Simulation summary

NbTaCSi in R3m, #160 by vdW-DF -> electronic density of states near the Fermi level (within about 0.2 eV) 0.683 states/eV per atom, mean Fermi speed 4.897 10⁵ m/s